Calculated properties

r²SCAN run on intermetallic TiVW6 in No. 123 finished: absorption of a small sphere in water (400 to 700 nm) = 12 μm²/μm³, absorption of a small sphere in water (700 to 1350 nm) = 4.5 μm²/μm³
r²SCAN run on YbPdSn2 in Cmcm finished: states at the Fermi level = 0.49 per eV per atom
r²SCAN run on tantalum vanadium boride Ta3VB8 in No. 191 finished: volume = 8.8 Å³ per atom
r²SCAN run on Y4GaGe3 in Pmm2 finished: interband ε2 (0.5 eV) = 26, interband ε2 (0.75 eV) = 22, interband ε2 (1 eV) = 19, interband ε2 (1.25 eV) = 15, interband ε2 (1.5 eV) = 11, interband ε2 (2 eV) = 12